With r²SCAN, we obtain for PbHg2ZnSe4 [R3m] (on the lattice of PbHg2ZnS4) a computed band gap of 0.80 eV.